Calculated properties

Calculations on interstitial O in amorphous In-Ga-Zn oxide (In:Ga:Zn = 3:1:2) (mean over sites) with HSE06 (remark: a learned potential made the glass; not checked against measurements; it may sooner change its charge at most sites; a lower hop is often missed) yield a lowest single-hop barrier (charge 0, the O-O bond passes to another pair of O) of 1.40 eV.

With HSE06, we obtain for chlorine incorporated in place of oxygen in an amorphous In-Zn-O network (In-to-Zn ratio of 1 to 2) (mean over sites) (remark: a learned potential made the glass; not checked against measurements; a lower hop is often missed; one hop doesn't show how mobile it is) a lowest single-hop migration barrier of Cl, charge +1 of 1.94 eV.

Calculations on interstitial Cl in amorphous Ga2O3 (mean over sites) with HSE06 (remark: a learned potential made the glass; not checked against measurements; a lower hop is often missed; one hop doesn't show how mobile it is) yield a lowest single-hop migration barrier of Cl, charge -1 of 1.80 eV.

With HSE06, we obtain for interstitial oxygen in amorphous indium gallium oxide (In:Ga = 2:1) (mean over sites) (remark: a learned potential made the glass; not checked against measurements; it may sooner change its charge at most sites; a lower hop is often missed) a lowest single-hop barrier (charge 0, the O-O bond passes to another pair of O) of 1.39 eV.

With HSE06 (relaxed in HSE06), we obtain for interstitial Cl in amorphous Ga-Zn oxide (Ga:Zn = 1:1) (mean over sites) (remark: a learned potential made the glass; not checked against measurements; a lower hop is often missed; one hop doesn't show how mobile it is) a lowest single-hop migration barrier of Cl, charge -1 of 1.34 eV.

Calculations on chlorine incorporated in place of oxygen in an amorphous In-Ga-O network (In-to-Ga ratio of 1 to 2) (mean over sites) with HSE06 (relaxed in HSE06) (remark: a learned potential made the glass; not checked against measurements; a lower hop is often missed; one hop doesn't show how mobile it is) yield a lowest single-hop migration barrier of Cl, charge +1 of 1.96 eV.

With DD-PBE0, we obtain for an O vacancy capturing one H in amorphous In-Al-O (In:Al = 2:1) (mean over sites) (remark: a learned potential made the glass; not checked against measurements; in r2SCAN it would probably ionise first at some sites) a lowest barrier for a single H hop between metal atoms, charge state +1 of 1.22 eV.

Calculations on amorphous In₂O₃ containing an O_i defect (mean over sites) with DD-PBE0 (remark: a learned potential made the glass; not checked against measurements; it may sooner change its charge at most sites; a lower hop is often missed) yield a lowest single-hop barrier (charge -2, the spare oxide ion moves on) of 0.86 eV and a lowest single-hop barrier (charge 0, the O-O bond passes to another pair of O) of 1.36 eV.

Calculations on the fluorine-on-oxygen substitutional defect in InGaZnO₄ (amorphous, 270 K/ps cooling) (mean over sites) with HSE06 (remark: a learned potential made the glass; not checked against measurements; a lower hop is often missed; one hop doesn't show how mobile it is) yield a lowest single-hop migration barrier of F, charge +1 of 1.31 eV.

With HSE06, we obtain for an interstitial N₂ molecule in amorphous In-Ga-Zn oxide (In:Ga:Zn = 2:1:1) (mean over sites beside voids) (remark: a learned potential made the glass; not checked against measurements; a lower hop is often missed; one hop doesn't show how mobile it is) a lowest single-jump migration energy Em of N₂ (charge 0) of 1.81 eV.

Calculations on oxygen vacancy in amorphous In–Sn–Zn–O (In:Sn:Zn = 3:1:2) (mean over sites) with DD-PBE0 (remark: a learned potential made the glass; not checked against measurements) yield a minimum single-hop barrier for vacancy migration, q = +2 of 0.66 eV.

With DD-PBE0, we obtain for O vacancy in amorphous In–Si–O with a cation ratio In:Si of 5:1 (mean over sites) (remark: a learned potential made the glass; not checked against measurements; in r2SCAN it would probably ionise first at most sites; a larger cell would probably lower r2SCAN's barrier at most sites) a minimum single-hop barrier for vacancy migration, q = 0 of 1.44 eV.

Calculations on a single H at an O vacancy in amorphous In-Ga-Sn-Zn-O with atomic ratio In:Ga:Sn:Zn = 2:1:1:2 (mean over sites) with HSE06 (remark: a learned potential made the glass; not checked against measurements; in r2SCAN it would probably ionise first at some sites) yield a lowest Eb, metal-bound H → OH, single hop, charge +1 of 1.31 eV.

With DD-PBE0, we obtain for H_i in a-Ga-Sn-Zn-O (Ga:Sn:Zn = 1:2:4) (mean over sites) (remark: a learned potential made the glass; not checked against measurements) a lowest single-hop barrier, charge +1, proton hopping to another O of 0.75 eV and a lowest barrier for a single H hop between metal atoms, charge state -1 of 0.86 eV.

Calculations on oxygen vacancy in amorphous In–Ga–Mg–O (In:Ga:Mg = 1:1:1) (mean over sites) with HSE06 (remark: a learned potential made the glass; not checked against measurements) yield a minimum single-hop barrier for vacancy migration, q = +2 of 0.63 eV.

Calculations on chlorine incorporated in place of oxygen in an amorphous In-Zn-O network (In-to-Zn ratio of 2 to 1) (mean over sites) with HSE06 (relaxed in HSE06) (remark: a learned potential made the glass; not checked against measurements; only 4 of 8 sites gave a value; a lower hop is often missed; one hop doesn't show how mobile it is; the sites that gave a value needn't be typical) yield a lowest single-hop migration barrier of Cl, charge +1 of 1.57 eV.

Calculations on an O vacancy in amorphous In-Mg-Zn oxide (In:Mg:Zn = 3:1:2) (mean over sites) with r2SCAN (remark: a learned potential made the glass; not checked against measurements) yield a minimum single-hop barrier for vacancy migration, q = +2 of 0.74 eV.

With r2SCAN, we obtain for O_i in a-In-Ga-Zn-O (In:Ga:Zn = 5:1:6) (mean over sites) (remark: a learned potential made the glass; not checked against measurements; it may sooner change its charge at most sites; a lower hop is often missed) a lowest single-hop barrier (charge 0, the O-O bond passes to another pair of O) of 1.07 eV.

With HSE06 (relaxed in HSE06), we obtain for an interstitial O2 molecule in amorphous In-Ga-Zn oxide (In:Ga:Zn = 1:3:2) (mean over sites beside voids) (remark: a learned potential made the glass; not checked against measurements; it may sooner change its charge at most sites; a lower hop is often missed; one hop doesn't show how mobile it is; the sites that gave a value needn't be typical) a lowest single-jump migration energy Em of O₂ (charge 0) of 1.82 eV.

Calculations on interstitial oxygen in amorphous indium gallium oxide (In:Ga = 1:5) (mean over sites) with HISS (remark: a learned potential made the glass; not checked against measurements; a lower hop is often missed) yield a lowest single-hop barrier (charge -2, the spare oxide ion moves on) of 0.99 eV.

Calculations on interstitial chlorine in amorphous indium zinc oxide (In:Zn = 5:1) (mean over sites) with HISS (remark: a learned potential made the glass; not checked against measurements; a lower hop is often missed; one hop doesn't show how mobile it is) yield a lowest single-hop migration barrier of Cl, charge -1 of 1.35 eV.

With HISS, we obtain for one F atom replacing one O atom in amorphous In-Ga-Zn oxide (In:Ga:Zn atomic ratio 5:1:3) (mean over sites) (remark: a learned potential made the glass; not checked against measurements; a lower hop is often missed; one hop doesn't show how mobile it is) a lowest single-hop migration barrier of F, charge +1 of 1.60 eV.

Calculations on an O vacancy holding one H in amorphous In-Hf oxide (In:Hf = 5:1) (mean over sites) with HISS (remark: a learned potential made the glass; not checked against measurements; in r2SCAN it would probably ionise first at some sites) yield a lowest Eb, metal-bound H → OH, single hop, charge +1 of 1.43 eV and a lowest barrier for a single H hop between metal atoms, charge state +1 of 1.27 eV.

With HSE06 (relaxed in HSE06), we obtain for O vacancy in amorphous In–Sn–O with a cation ratio In:Sn of 9:1 (mean over sites) (remark: a learned potential made the glass; not checked against measurements) a minimum single-hop barrier for vacancy migration, q = +2 of 0.58 eV.